compound, space group, system, method, remark, result
tetragonal TiBrCl, P4/nmm, "neutral Cl vacancy (VCl), supercell of 24 atoms", DFT (PBEsol), -, total magnetization of the cell 17 Bohr magnetons; highest spin moment of any atom 1.925 Bohr magnetons
β-Si₃N₄, P6₃/m, "C-on-N substitution (CN) (site 2 of 2), 12.5% C substitution", PBE+D2, -, total magnetization of the cell 1 Bohr magnetons; highest spin moment of any atom 0.365 Bohr magnetons
monoclinic Zn₂CdMgO₄, Pm, "Ag-on-Cd substitution (AgCd), 1 in every 4 substituted", DFT (PBE), -, total magnetization of the cell 0.999 Bohr magnetons; highest spin moment of any atom 0.285 Bohr magnetons
orthorhombic Ta₂O₅, Cmmm, "N-on-O substitution (NO) (site 2 of 3), 20% N substitution", DFT (PBE), "doubtful: the moment doesn't fit the electron count, so bands are partly filled on this k-mesh", total magnetization of the cell 0.889 Bohr magnetons; highest spin moment of any atom 0.447 Bohr magnetons
hexagonal Li3P, P63/mmc, "Ge substituting for P, under +2% of biaxial strain in the (0001) plane, 12.5% Ge", HSE06+D3(BJ), doubtful, total magnetization of the cell 0.000 Bohr magnetons; highest spin moment of any atom 0.000 Bohr magnetons
orthorhombic AlGaAsP, I2₁2₁2₁, "Ge-on-As substitution (GeAs), 1 in every 8 substituted", DFT (PBE), doubtful, total magnetization of the cell 0.184 Bohr magnetons; highest spin moment of any atom 0.030 Bohr magnetons
monoclinic InAl₃PAs₃, Pm, "neutral P self-interstitial (Pᵢ), supercell of 32 atoms", DFT (PBEsol), doubtful, total magnetization of the cell 0.266 Bohr magnetons; highest spin moment of any atom 0.034 Bohr magnetons
BiSbSe₂Te, -, "neutral Te vacancy (VTe) (next to 4 Bi and 2 Sb) in a sheet, supercell of 20 atoms", vdW-DF-cx, -, total magnetization of the cell 0.032 Bohr magnetons; highest spin moment of any atom 0.008 Bohr magnetons
Pb3ZrTi2O9, Pm, "Nb substituting for Ti (5-fold site), 1 in 4", DFT (r2SCAN), -, total magnetization of the cell 1 Bohr magnetons; highest spin moment of any atom 0.273 Bohr magnetons
monoclinic Cd₃TeS₂, Cm, "Sb-on-Te substitution (SbTe), 1 in every 6 substituted", DFT (r2SCAN), -, total magnetization of the cell 0.996 Bohr magnetons; highest spin moment of any atom 0.248 Bohr magnetons
hexagonal GaTlSSe, P6̄m2, "Fe-on-Ga substitution (FeGa), 1 in every 8 substituted", DFT (LDA), "doubtful: the moment doesn't fit the electron count, so bands are partly filled on this k-mesh", total magnetization of the cell 3.223 Bohr magnetons; highest spin moment of any atom 2.817 Bohr magnetons
trigonal InScAlN₃, P3m1, "neutral Al vacancy (VAl), supercell of 24 atoms", DFT (PBE), "doubtful: the moment doesn't fit the electron count, so bands are partly filled on this k-mesh", total magnetization of the cell 1.538 Bohr magnetons; highest spin moment of any atom 0.319 Bohr magnetons
BiSbBr6, R3, "Si substituting for Bi, 1 in 4", DFT (LDA), doubtful, total magnetization of the cell 1 Bohr magnetons
low cristobalite (SiO₂), -, "neutral Si vacancy (VSi), supercell of 24 atoms", DFT (PBE), -, total magnetization of the cell 3.999 Bohr magnetons; highest spin moment of any atom 0.762 Bohr magnetons
rhombohedral Li₃SbS₃, R3̄, "neutral H in an interstitial position (Hᵢ), supercell of 28 atoms", DFT (PBEsol), -, total magnetization of the cell 1.003 Bohr magnetons; highest spin moment of any atom 0.279 Bohr magnetons
rhombohedral MnO, R3̄m, "N-on-O substitution (NO), 1 in every 14 substituted", DFT (r2SCAN), doubtful, total magnetization of the cell 0.032 Bohr magnetons; highest spin moment of any atom 4.438 Bohr magnetons
trigonal MoWSSe₃, P3m1, "neutral S-on-W antisite (SW), supercell of 24 atoms", RPBE, doubtful, total magnetization of the cell 0.421 Bohr magnetons; highest spin moment of any atom 0.050 Bohr magnetons
tetragonal ordered Sn₀.₅Ge₀.₅O₂, P4̄2₁m, "Ag-on-Sn substitution (AgSn), 1 in every 4 substituted", DFT (PBEsol), doubtful, total magnetization of the cell 0.500 Bohr magnetons; highest spin moment of any atom 0.168 Bohr magnetons
Cs2GeCl6, Fm-3m, "neutral Cs interstitial, 36-atom cell", optB86b-vdW, doubtful, total magnetization of the cell 0.002 Bohr magnetons; highest spin moment of any atom 0.000 Bohr magnetons
olivine-type Mn₂SiS₄, Pnma, "Ga-on-Si substitution (GaSi), 1 in every 4 substituted", DFT (PBE), not the ground state, total magnetization of the cell 39 Bohr magnetons; highest spin moment of any atom 4.527 Bohr magnetons
tetragonal NbTaMgO₆, P4₂nm, "neutral O vacancy (VO) (site 2 of 3), supercell of 36 atoms", PW91, "doubtful: the moment doesn't fit the electron count, so bands are partly filled on this k-mesh", total magnetization of the cell 0.964 Bohr magnetons; highest spin moment of any atom 0.345 Bohr magnetons
B1 CsCl, -, "neutral Cl self-interstitial (Clᵢ), supercell of 32 atoms", DFT (PBEsol), -, total magnetization of the cell 1 Bohr magnetons; highest spin moment of any atom 0.191 Bohr magnetons
monoclinic Sn₂GeSiO₈, C2, "Sb-on-Sn substitution (SbSn), 1 in every 4 substituted", PBE+D3(BJ), -, total magnetization of the cell 1 Bohr magnetons; highest spin moment of any atom 0.202 Bohr magnetons
cubic Cr₂MgO₄, Fd3̄m, "Mn-on-Cr substitution (MnCr), 12.5% Mn substitution", mBJ, not the ground state, total magnetization of the cell 25 Bohr magnetons; highest spin moment of any atom 3.590 Bohr magnetons